| Crystal | Method | Remark | Result |
|---|---|---|---|
| Pnnm CrB4(100) on P63/mmc SrAgP(10-12) | r²SCAN+rVV10 | this method failed a lab check: work of separation | W_sep 3.03 J m-2 |
| K (110) (Im-3m)/InP (110) (F-43m) stack | r²SCAN+rVV10 | this method failed a lab check: work of separation | W_sep 0.833 J m-2 |
| Ti2AlC (0001) (P6_3/mmc)/Ag2BaSnSe4 (010) (I222) stack | r²SCAN+rVV10 | this method failed a lab check: work of separation | W_sep 2.84 J m-2 |
| GaN (11-20) (P6_3mc)/HfO2 (100) (P4_2/nmc) stack | r²SCAN+rVV10 | - | W_sep 1.38 J m-2; minimum interfacial distance 1.90 Å; interfacial dipole energy 1.25 eV |
| HfSiO4 (110) (I4_1/amd)/MgF2 (100) (P4_2/mnm) stack, lattice match 2 | r²SCAN+rVV10 | - | W_sep 2.06 J m-2; minimum interfacial distance 2.01 Å; interfacial dipole energy 0.429 eV |
| InGaP2 (001) (P-4m2) [zincblende (100)]/Ca3Ti2O7 (100) (Cmc2_1) stack | r²SCAN+rVV10 | - | W_sep 1.24 J m-2; minimum interfacial distance 1.90 Å; interfacial dipole energy 2.53 eV |
| NiSi2 (110) (Fm-3m)/HfW2 (110) (Fd-3m) stack | r²SCAN+rVV10 | - | W_sep 4.41 J m-2; minimum interfacial distance 2.45 Å; Φ(NiSi2) − Φ(HfW2) 0.524 eV |
| Ti3AlN (110) (Pm-3m)/CaIn2P2 (10-10) (P6_3/mmc) stack | r²SCAN+rVV10 | this method failed a lab check: work of separation | W_sep 1.97 J m-2 |